Computed values

Calculations on the reaction O-H* + Ru(EtCp)2 → O-Ru(EtCp)* + EtCpH (Ru(EtCp)2 = bis(ethylcyclopentadienyl)ruthenium) at a full inhibitor layer of benzotriazole (bound by benzotriazole + OH* → C6H4N3* + H2O; 2.1 per nm²), less one molecule per cell, on amorphous SiO2 with 4.1 OH per 100 Å² of surface (supercell area 1.45 nm², p_gas = 10 Pa) with transition-state theory on HSE06-D3(BJ)//r2SCAN+rVV10 (remark: not checked against measurements; one patch of a glass that a learned potential made; the product can fall back, so it assumes a further step that takes 1 s; the reference layer relaxed to a lower form; the slab has a lower form; with estimated vibrations) yield a log10 of the net rate per site in s⁻¹ at 150 °C, for this reaction in the absence of competing ones of -17.6, a log10 of the net rate per site in s⁻¹ at 250 °C, for this reaction in the absence of competing ones of -14.0 and a log10 of the net rate per site in s⁻¹ at 350 °C, for this reaction in the absence of competing ones of -11.5.